Calculated properties

Within HSE, tetragonal Li5PSe (P4/mmm, #123) (remark: doubtful) is found to have a hole mass (harmonic mean over directions) of 0.442 m_e.

orthorhombic GeH3Cl (Cmc2_1, #36) (+2% biaxial strain in the (001) plane, other dimensions held) was studied in LDA (remark: doubtful), where its hole mass (harmonic mean over directions) equals 1.616 m_e.

triclinic Li2ZnBr2I2 (P1, #1) (+2% uniaxial strain along [010], other dimensions held) was studied in r²SCAN (remark: doubtful), where its hole mass (harmonic mean over directions) equals 1.276 m_e.

Within r2SCAN+rVV10, orthorhombic PbMg4S3Se2 (Imm2, #44) (on the lattice of PbCd4S3Se2) is found to have a hole mass (harmonic mean over directions) of 2.466 m_e.